DFT results

Calculations on NaFeAlH6 [F-43m] with r²SCAN yield a volume of 8.4 Å³/atom. With PBEsol+DMFT at 600 K with a fixed double counting, paramagnetic, we obtain for Al2FeLu [Cmcm, No. 63] (double counting: fixed, bands: pbesol, kelvin: 600) a paramagnet's gap by DMFT of 0.0 eV, a mass enhancement by DMFT of 1.74, an electronic heat capacity coefficient γ by DMFT, per formula unit of 19.8 mJ/(mol K²), a paramagnet's largest lasting local moment along one axis by DMFT of 0.91 μB and a largest instantaneous local moment along one axis by DMFT of 1.92 μB. Calculations on VAl2O4 [Cmcm, No. 63] with r²SCAN+U yield a volume of 9.6 Å³/atom. With r²SCAN, we obtain for MoY2N3 [C2/c, No. 15] a density of 6.30 g/cm³, an energy above competing phases of 208 meV/atom, a cohesive energy of 6.03 eV/atom and a states at Fermi level of 0.42 per eV per atom. With r²SCAN, we obtain for WSi3 [P21/m] a net magnetic moment of 0.00 μB/atom. Calculations on AlMn3Hf2 [P6_3/mmc, No. 194] with GGA-PBEsol yield a formation energy of -0.32 eV/atom. With r²SCAN, we obtain for Y2Fe3Ir [R-3m] a bulk modulus of 122 GPa. With r²SCAN+DMFT at 600 K with a fixed double counting, paramagnetic, we obtain for Co5Ge [C2/m, No. 12] a paramagnet's gap by DMFT of 0.0 eV, a largest instantaneous local moment along one axis by DMFT of 1.60 μB and a paramagnet's largest lasting local moment along one axis by DMFT of 0.92 μB. With r²SCAN+rVV10, we obtain for MoSnHfTe6 [Pm, No. 6] a formation energy of -0.39 eV/atom. With r²SCAN, we obtain for W2TaHf [R3m, No. 160] a density of 16.47 g/cm³, an energy above competing phases of 8 meV/atom, a cohesive energy of 7.68 eV/atom and a states at Fermi level of 0.34 per eV per atom. Calculations on Bi2O4Se2 [P2_1, No. 4] with r²SCAN+rVV10 yield a density of 7.86 g/cm³, an energy above competing phases of 92 meV/atom and a cohesive energy of 3.72 eV/atom. With r²SCAN, we obtain for Be2MgH6 [P2_1/c, No. 14] (remark: the crystal is unstable) a mean energy to give off all its H2 of 0.31 eV per molecule.